Simulation summary

Calculations on MnIrZnGa (F4̄3m) with r2SCAN (remark: elastically unstable) yield a crystal density of 11.5 g/cm3.
With r2SCAN, we obtain for PdSnSb (F4̄3m) (remark: elastically unstable) a crystal density of 8.20 g/cm3.
Calculations on CuRh₂F₁₁ (Iba2) with r²SCAN+rVV10 yield a crystal density of 4.15 g/cm3.
Calculations on La₃MgN₃ (P4/mmm) with r2SCAN yield a crystal density of 5.94 g/cm3.
Calculations on Au3InSn2 (I4/mmm) with r2SCAN (remark: elastically unstable) yield a crystal density of 11.3 g/cm3.
With r2SCAN, we obtain for Sr₆Ca₂Mg (P4₂/mnm) a crystal density of 2.37 g/cm3.
Calculations on Cr₃GeN (Cmcm) with r2SCAN yield a crystal density of 6.55 g/cm3.
Calculations on ZnGa2 (I4/mmm) with r2SCAN yield a crystal density of 6.85 g/cm3.
With r²SCAN+rVV10, we obtain for Nb5Te8 (C2/m) a crystal density of 7.31 g/cm3.
Calculations on La₄Pt₂O (I4/mmm) with r2SCAN yield a crystal density of 8.82 g/cm3.
Calculations on NiPt2Zn (I4/mmm) with r2SCAN yield a crystal density of 15.6 g/cm3.
Calculations on NaNpO₄ (Cmmm) with r2SCAN yield a crystal density of 6.30 g/cm3.
With r²SCAN+U, we obtain for ZnVF₅ (C2/c) (remark: elastically unstable) a crystal density of 4.02 g/cm3.
With r²SCAN+U, we obtain for BaFeO3 (Cmcm) a crystal density of 5.94 g/cm3. Experiment gives BaFeO3 (perovskite type) a density of 6.303 g/cm³ (X-ray cell volume).
Calculations on La2Ni2I (P-6m2) with r²SCAN+rVV10 yield a crystal density of 6.77 g/cm3.
With r2SCAN, we obtain for Ba₇Sc₆Al₂O₁₉ (P6₃/mmc) a crystal density of 5.13 g/cm3.
Calculations on Ca₃Mn₂V₃O₁₂ (Ia3̄d) with r²SCAN+U yield a crystal density of 3.89 g/cm3.
With r²SCAN+rVV10, we obtain for KCeCuTe₄ (P4/nmm) a crystal density of 6.05 g/cm3.
With r2SCAN, we obtain for Sr2Ag3Sn4Ge (P-4m2) a crystal density of 6.74 g/cm3.
With r2SCAN, we obtain for ZrFe₂Al₅ (Cmme) a crystal density of 4.70 g/cm3.
With r2SCAN, we obtain for NaTl2Al3F12 (R-3m) a crystal density of 4.96 g/cm3.
Calculations on Ni₂GaSe₃ (Cc) with r2SCAN yield a crystal density of 5.63 g/cm3.
Calculations on In2ZrBr6 (P4/mnc) with r²SCAN+rVV10 yield a crystal density of 4.70 g/cm3.
Calculations on LaAgGe₂S₆ (C2/c) with r2SCAN (remark: elastically unstable) yield a crystal density of 4.02 g/cm3.
Calculations on LiBiO₂ (P4/nmm) with r²SCAN+rVV10 yield a crystal density of 7.50 g/cm3.
With r²SCAN+U, we obtain for Cu₂CrTi₃(PO₄)₆ (R3) a crystal density of 3.39 g/cm3.
With r²SCAN+rVV10, we obtain for Ag₂S₃ (Fdd2) a crystal density of 4.64 g/cm3.
Calculations on FeB (I4₁/amd) with r2SCAN yield a crystal density of 6.78 g/cm3. In experiments on FeB (orthorhombic, Pnma), the density is 6.73 g/cm³.
With r2SCAN, we obtain for Ca2AgGa6Sn (P-4m2) a crystal density of 5.79 g/cm3.
Calculations on Ni₂PdCu₆ (P6̄m2) with r2SCAN yield a crystal density of 9.43 g/cm3.
Calculations on Mg₂AuGa₃ (Pmm2) with r2SCAN yield a crystal density of 6.89 g/cm3.
With r2SCAN, we obtain for Ba₂₁Ge₂O₅ (Fd3̄m) a crystal density of 4.33 g/cm3.